the reaction [Ag(C$_2$H$_2$N$_3$)(H$_2$O)] + C$_2$H$_2$N$_3$⁻ ⇌ [Ag(C$_2$H$_2$N$_3$)$_2$]⁻ + H$_2$O in aqueous solution (ligand, in any protonation state: 1,2,4-triazole) was studied in ωB97M-V/SMD//B3LYP-D4 with 12 explicit outer waters plus a DLPNO-CCSD(T) correction found without them (remark: the same calculation in ωB97M-V/SMD missed its lab check; the method's mean absolute error on like measurements is 2.3 log units), where its binding constant expressed as log10 K at 25 °C equals 6.3.
Within r2SCAN molecular dynamics, the recoil ejection of HfF5 from the surface of initially bare amorphous HfO2, then modified (O replaced by 2 F: 5.0 per nm²) (kick along the outward normal to the group HfF5 as a whole with ligands that it shared with its neighbours, which has 1 Hf-F and 4 F-Hf bonds to the surface and whose Hf lies 1.87 Å below the highest atom, 1.19 nm² cell at 0 K, one trajectory after a recoil of 13.05 eV) (remark: a learned potential made the glass) is found to have a potential energy change at 17.03 fs of 1.72 eV, a potential energy change at 38.03 fs of 3.35 eV, a potential energy change at 59.03 fs of 4.55 eV, a potential energy change at 82.43 fs of 5.67 eV, a potential energy change at 106.57 fs of 6.26 eV and a potential energy change at 130.6 fs of 6.41 eV.
Within HSE06 on r2SCAN geometries, a Ga atom (bonded to 4 O at 1.86 to 1.87 Å) in a-In–Ga–Zn–O with cation ratio In:Ga:Zn = 1:4:1 (undefected host, quenched structure no. 4) (remark: such values missed their lab check; a learned potential made the glass) is found to have a ⁷¹Ga QCC (C_Q) of 11.5 MHz.
Within rev-vdW-DF2, the IrF$_6$* + Si* → IrF$_5$* + SiF* step on the (100) surface of Ir (remark: this method puts whole depositions too far uphill) is found to have a reaction energy with each species adsorbed separately of -3.12 eV.